When Cd2GaAsS2 (No. 31) is calculated with r2SCAN+rVV10, the density is 4.99 g/cm³, the energy above competing phases is 11 meV/atom and the cohesive energy is 3.14 eV/atom.

We ran r2SCAN+U on bismuth chromite (No. 62) and found that its density is 8.80 g/cm³ and its energy above competing phases is 19 meV/atom. Experiment gives BiCrO3 (perovskite, C2/c) a density of 8.715 g/cm³ (from unit-cell volume).

When Ca4TlPb3 (No. 139) is calculated with r2SCAN, the density is 7.01 g/cm³, the energy above competing phases is 12 meV/atom, the cohesive energy is 2.97 eV/atom and the states at Fermi level is 0.38 per eV per atom.

When Sc6O5N (P-3m1) is calculated with r2SCAN, the density is 4.56 g/cm³, the energy above competing phases is 65 meV/atom, the cohesive energy is 6.60 eV/atom and the states at Fermi level is 0.36 per eV per atom.

When Pd5ZnS (No. 123) is calculated with r2SCAN, the density is 10.02 g/cm³, the energy above competing phases is 5 meV/atom, the cohesive energy is 3.92 eV/atom and the states at Fermi level is 0.31 per eV per atom.

We ran r2SCAN+rVV10 on LaSnTe (No. 129) and found that its density is 6.79 g/cm³, its energy above competing phases is 49 meV/atom, its cohesive energy is 4.67 eV/atom and its states at Fermi level is 0.59 per eV per atom.

When Mg17CoO18 (P-3m1) is calculated with r2SCAN+U, the density is 3.76 g/cm³ and the energy above competing phases is 1 meV/atom.

When Pb4Sn2TaSbO13 (No. 4) is calculated with r2SCAN, the density is 8.74 g/cm³, the energy above competing phases is -1 meV/atom and the cohesive energy is 4.98 eV/atom.

We ran r2SCAN on Ni2AlO4 (Fd-3m) and found that its density is 5.23 g/cm³, its energy above competing phases is 57 meV/atom, its cohesive energy is 5.33 eV/atom and its states at Fermi level is 0.52 per eV per atom.

When Y2BC2 (No. 139) is calculated with PBEsol, the density is 5.03 g/cm³ and the states at Fermi level is 0.49 per eV per atom.

We ran r2SCAN+rVV10 on KSbS2 (C2/c) and found that its density is 3.26 g/cm³, its energy above competing phases is -24 meV/atom and its cohesive energy is 3.34 eV/atom. Experimentally, it has a density of 3.26 g/cm³ (monoclinic, X-ray density).

When RhO2 (P42/mnm) is calculated with PBEsol, the density is 7.30 g/cm³, the energy above competing phases is -246 meV/atom and the states at Fermi level is 0.58 per eV per atom. In the lab, it shows a density of 7.2 g/cm³ (tetragonal, 298 K).

We ran r2SCAN+rVV10 on NaZnMoO4(OH) (Pnma) and found that its density is 4.06 g/cm³, its energy above competing phases is -1 meV/atom and its cohesive energy is 4.74 eV/atom. Experiment gives it a density of 3.965 g/cm³ (single crystal, calculated from lattice parameters, X-ray).

When YSiF (No. 63) is calculated with vdW-DF-cx, the density is 4.62 g/cm³, the energy above competing phases is 104 meV/atom and the states at Fermi level is 0.16 per eV per atom.

We ran r2SCAN on MgSc6O3N4 (No. 146) and found that its density is 4.28 g/cm³, its cohesive energy is 6.42 eV/atom and its states at Fermi level is 0.196 per eV per atom.

When TiTa3Al3 (No. 187) is calculated with r2SCAN, the density is 9.64 g/cm³, the energy above competing phases is 63 meV/atom, the cohesive energy is 5.91 eV/atom and the states at Fermi level is 0.73 per eV per atom.